| Crystal | Symmetry | Theory | V/N [Å³ per atom] |
|---|---|---|---|
| Tl2ZnSe2S2 | C2 | optB86b-vdW | 26 |